Calculated properties

compound & symmetry & case & functional & remark & result & measured \\
\hline
tetragonal tin zirconium titanium oxide (Sn2ZrTiO6) & P4mm & at p = 8 GPa & PET-MAD-S 1.6 (machine-learned potential) & - & volume 13 Å³ per atom & - \\
tetragonal yttrium indium nitride (YInN2) & P4/mmm & uniaxially strained by +2% along [110] & DFT-PBEsol & - & computed band gap 0.0 eV & - \\
tetragonal AgNi intermetallic & P4/mmm & uniaxially strained by +1.2% along [001] & DFT-PBEsol & - & mean transverse strain -0.481 % & - \\
wurtzite gallium(III) nitride & P63mc & uniaxially strained by +1% along [0001] & HSE06@PBE & - & computed smallest direct gap 3.110 eV & unstrained GaN (2H, P63mc): band gap 3.39 eV (300 K) \\
hexagonal MnTe (manganese(II) telluride) & P63/mmc & (11-20)-plane biaxial strain: +1% & PBE+rVV10L & doubtful & density of states within about 0.2 eV of the Fermi level 0.327 states/eV per atom & - \\
hexagonal palladium nickel silicide (PdNiSi) & P-62m & - & DFT-PBEsol & - & computed band gap 0.0 eV & - \\
tetragonal lead mercury sulfide (Pb4HgS5) & I-4m2 & - & DFT (LDA) & - & computed band gap 0.8 eV & - \\
orthorhombic MnFe2Ni9 intermetallic & Cmmm & - & DFT (LDA) & - & density of states within about 0.4 eV of the Fermi level 0.980 states/eV per atom; spin polarisation near the Fermi level -32.09 %; largest spin moment on one atom 3.170 μB & - \\